First-principles data

r2SCAN+SOC gives Ge4 Pb1 Sn1 in Imm2 (applied [010]–[100] shear of +4.5%) a computed electronic band gap of 0.00 eV. hybrid DFT (HSE06) gives Hf1 O4 Zr1 in C2/m (at the lattice parameters of HfTiO4) a computed electronic band gap of 5.94 eV. DFT (r2SCAN) gives Ca2 Na1 O1 Sb1 in P4/mmm a computed electronic band gap of 1.02 eV. DFT-LDA predicts that F6 Hf1 In1 Na1 in P312 has a computed electronic band gap of 4.17 eV. HISS+SOC predicts that B2 Ga3 P5 in R3m (at the lattice parameters of Ga3B2As5) has a computed electronic band gap of 1.67 eV. hybrid DFT (HSE06) gives Al4 As3 Sb1 in R3m a computed electronic band gap of 1.28 eV. hybrid DFT (HSE06) gives Mg1 S2 Se3 Zn4 in R3m a computed electronic band gap of 2.62 eV. vdW-DF-cx gives Ag5 Sn1 in P-62m ((0001) plane strained biaxially by +2%) a computed electronic band gap of 0.00 eV. hybrid DFT (HSE06) predicts that LiHfRhPb in F-43m has a computed electronic band gap of 1.59 eV. DFT (r2SCAN) predicts that Ag2 Cd1 Ge1 Se2 Te2 in C2 ((100) plane strained biaxially by +1.5%, remaining dimensions unchanged) has a computed electronic band gap of 0.18 eV. DFT (r2SCAN) gives Mo1 O8 Pb1 Sr1 W1 in I-4 (at the lattice parameters of BaSrWMoO8) a computed electronic band gap of 3.71 eV. hybrid DFT (HSE06) predicts that Ba1 Ge2 Mg1 Pt1 in I-4m2 has a computed electronic band gap of 0.00 eV.